Computed values

When the dissociation of Ru(CH3C(CH2)CH3)Cl(CO)3* into RuCl(CO)3* and CH3C(CH2)CH3* on Al/Ru-terminated RuAl(110) is calculated with rev-vdW-DF2 (remark: the barrier may be far too high, as the path may not begin at the reactant's lowest pose), the length of the breaking Ru-C bond in the transition state is 3.00 Å, the imaginary frequency of the transition state (magnitude, rigid slab) is 35 cm-1, the net adsorbate charge at the transition state from Bader analysis is -1.72 e and the ZPVE correction to the forward barrier height is -0.05 eV.